Simulation summary

Ge8S4TeSe3 (space group Cm); LDA; harmonic average of the effective mass of holes over crystal directions 0.871 mₑ
Zr₂Co₂BiSb (space group #115); PBEsol; harmonic average of the effective mass of holes over crystal directions 1.254 mₑ; energy relative to the composition-weighted average of ZrCoBi and ZrCoSb in their F4̄3m forms 2.977 meV per atom